First-principles data

Within DFT (r2SCAN), orthorhombic Ca3Pd2Ga9 (space group Immm) is found to have a net magnetic moment μ of 0.00 Bohr magnetons per atom.

monoclinic BaSe2S (space group P21) was studied in DFT (r2SCAN), where its net magnetic moment μ equals 0.00 Bohr magnetons per atom.

tetragonal Cu15ZnAl4 (space group P4/mmm) was studied in DFT (r2SCAN), where its net magnetic moment μ equals 0.00 Bohr magnetons per atom.

Within DFT (r2SCAN), Y6InSi2 (space group Immm) is found to have a net magnetic moment μ of 0.04 Bohr magnetons per atom.

Sr5CaAl2O8F2 (space group Fmm2) was studied in DFT (r2SCAN), where its net magnetic moment μ equals 0.00 Bohr magnetons per atom.

FeCo2Al8 (space group Immm) was studied in DFT (r2SCAN), where its net magnetic moment μ equals 0.00 Bohr magnetons per atom.

Within DFT (r2SCAN), orthorhombic BiCu3O6 (space group Cmmm) is found to have a net magnetic moment μ of 0.40 Bohr magnetons per atom.

Within DFT-LDA, Cu7Ag2 (space group I4/mmm) is found to have a net magnetic moment μ of 0.00 Bohr magnetons per atom.

Pt3Au (space group R-3m) was studied in DFT (r2SCAN), where its net magnetic moment μ equals 0.00 Bohr magnetons per atom.

Within DFT (r2SCAN), orthorhombic Dy6RuCd5 (space group Cmmm) (remark: 4f moments left out) is found to have a net magnetic moment μ of 0.00 Bohr magnetons per atom.

Within DFT (PBEsol), Ti3MoIr (space group Cmcm) is found to have a net magnetic moment μ of 0.00 Bohr magnetons per atom.

Within DFT (r2SCAN), BaAl2Te4 (space group P4/nbm) is found to have a net magnetic moment μ of 0.00 Bohr magnetons per atom.

Within DFT (r2SCAN), orthorhombic Li2MgSnS4 (space group Pmn21) is found to have a net magnetic moment μ of 0.00 Bohr magnetons per atom.

LiSc3Ru2 (space group P-3m1) was studied in DFT (r2SCAN), where its net magnetic moment μ equals 0.00 Bohr magnetons per atom.

LaZn2PN4 (space group I-42m) was studied in DFT (r2SCAN), where its net magnetic moment μ equals 0.00 Bohr magnetons per atom.

half-Heusler YNiSb was studied in DFT (r2SCAN), where its net magnetic moment μ equals 0.00 Bohr magnetons per atom.

Within r2SCAN+rVV10, SnSe2 (space group P21/c) is found to have a net magnetic moment μ of 0.00 Bohr magnetons per atom.

Within DFT (r2SCAN), orthorhombic Ti2Ge (space group Pnma) (remark: the magnetic order is undecided) is found to have a net magnetic moment μ of 0.00 Bohr magnetons per atom.

Within DFT (r2SCAN), monoclinic K2Zn3O4 (space group C2/c) is found to have a net magnetic moment μ of 0.00 Bohr magnetons per atom.

Within r2SCANh, trigonal Cu18Sc17MoO36 (space group P-3m1) (remark: the magnetic order is undecided) is found to have a net magnetic moment μ of 0.04 Bohr magnetons per atom.

Within DFT (r2SCAN), monoclinic Li3Ni4CrO8 (space group C2/m) is found to have a net magnetic moment μ of 0.31 Bohr magnetons per atom.

Within DFT (r2SCAN), orthorhombic ScHf4N6 (space group Cmcm) is found to have a net magnetic moment μ of 0.00 Bohr magnetons per atom.

Ta2NbC2 (space group C2/c) was studied in DFT (r2SCAN), where its net magnetic moment μ equals 0.00 Bohr magnetons per atom.

cubic Ba3SO6 (space group Fm-3m) was studied in DFT (r2SCAN), where its net magnetic moment μ equals 0.00 Bohr magnetons per atom.

orthorhombic In24PaV7O56 (space group Fmm2) was studied in DFT (r2SCAN), where its net magnetic moment μ equals 0.00 Bohr magnetons per atom.

tetragonal K2MgSnS4 (space group I-4) was studied in r2SCAN+rVV10, where its net magnetic moment μ equals 0.00 Bohr magnetons per atom.

Within DFT (r2SCAN), A15 Mo3Al is found to have a net magnetic moment μ of 0.00 Bohr magnetons per atom.

orthorhombic silicon monoselenide (space group Pnma) was studied in r2SCAN+D4, where its net magnetic moment μ equals 0.00 Bohr magnetons per atom.

orthorhombic Ag2GeSeS2 (space group Cmc21) was studied in DFT (PBEsol), where its net magnetic moment μ equals 0.00 Bohr magnetons per atom.

Within r2SCAN+rVV10, orthorhombic Sr5GeSb2 (space group Pnma) is found to have a net magnetic moment μ of 0.00 Bohr magnetons per atom.

monoclinic LaCuTeS (space group P21/c) was studied in r2SCANh, where its net magnetic moment μ equals 0.00 Bohr magnetons per atom.

Within DFT (r2SCAN), orthorhombic Zr2TaC2 (space group Pmmm) is found to have a net magnetic moment μ of 0.00 Bohr magnetons per atom.